First-principles data

missing O atom near the interface of amorphous Al<sub>2</sub>O<sub>3</sub> with amorphous SiO<sub>2</sub> (4.5 Å into the amorphous SiO2 from interface 2, at a site bonded to 2 Si) was studied in HISS (remark: one site in one model; not converged with the cell's size; the same calculation in HSE06 missed its lab check), where its thermodynamic transition level ε(+2/0) relative to the valence band maximum of amorphous Al<sub>2</sub>O<sub>3</sub> equals 3.68 eV.